DFT results

## O7 S3 Si2 Yb4 (I4_1/amd)
r²SCAN results
nearest neighbours (Si–O): 1.62 Å
nearest neighbours (Yb–O): 2.26 Å
nearest neighbours (Yb–S): 2.76 Å